Calculated properties

## Ti on the Al site at the (101)[010] symmetric tilt grain boundary in θ-CuAl2, solute replacing Al at 3.5 Å from the GB plane, coverage of 1 atom per 0.92 nm²
r²SCAN results
remark: not checked against measurements; a lower structure of the clean boundary exists
solute segregation energy, referenced to a substitutional site in bulk CuAl2 (negative values favour segregation): 0.21 eV